Computed values

| formula | space group | theory | calculated electronic band gap [eV] |
|---|---|---|---|
| tetragonal LaNi₂Sn₂ | P4/nmm | r2SCAN | 0.0 |